compound  space group  case  observed  theory  remark  result
monoclinic Na2CrF4  P21/c  bromine substituting for fluorine (3-fold site), 1 in 16  -  HSE06  -  theoretical maximum gap around the Fermi energy 3.033 eV; theoretical HOMO-LUMO gap 3.033 eV; net spin magnetic moment per cell 16 μ_B; largest on-site spin moment 3.324 μ_B
hexagonal RuRh3  P63/mmc  (10-10) slab, 9.3 Å film  -  LDA  -  workfunction 5.45 eV
hexagonal SnAt2  P63mc  sheet, 1 layer  -  LDA  -  electron affinity χ 4.24 eV
hexagonal SrPtZn  P-62m  -  -  TASK  -  theoretical electronic band gap 0.00 eV
trigonal In7GaSe5S3  P3m1  neutral sulfur vacancy (site 3 of 3), 48-atom cell  -  r2SCAN+D3(BJ)  -  theoretical maximum gap around the Fermi energy 0.770 eV; theoretical HOMO-LUMO gap 0.770 eV
rhombohedral MgCu5  R32  (10-10) slab, 7.8 Å film  -  HSE06  -  theoretical electronic band gap 0.00 eV
B2 CoGa  Pm-3m  Sn substituting for Co, 1 in 16  -  rev-vdW-DF2  doubtful: it includes the strain energy of another functional's geometry  ΔE_sub 3.58 eV
Rb2TeO2F4  C2/m  (110) surface, 20.7 Å film  -  HSE06  -  mean nearest-neighbour (NN) spacing 2.123 angstrom; slab thickness d between the centres of the outermost atoms 18.91 angstrom; minimum interatomic distance 1.795 angstrom
wurtzite-stannite Cu2HgSiS4  -  gallium substituting for mercury, 1 in 4  -  BLYP  -  theoretical maximum gap around the Fermi energy 0.609 eV; theoretical HOMO-LUMO gap 0.000 eV
tetragonal BaSnO3  I4/mcm  chlorine substituting for oxygen (site 2 of 2), 1 in 18  BaSnO3 (cubic perovskite, Pm-3m): band gap = 2.99 eV (single crystal, 298 K, indirect, melt-grown, undoped, optical absorption)  HLE16  -  theoretical maximum gap around the Fermi energy 0.602 eV; theoretical HOMO-LUMO gap 0.000 eV
monoclinic SrAsH  P21/m  neutral arsenic vacancy, 48-atom cell, from the pure elements  -  LDA  doubtful: it includes the strain energy of another functional's geometry  defect formation energy 1.84 eV
tetragonal UCu2Si2  P4/nmm  neutral copper on the uranium site, 30-atom cell, from the pure elements  -  PBEsol  -  defect formation energy 2.48 eV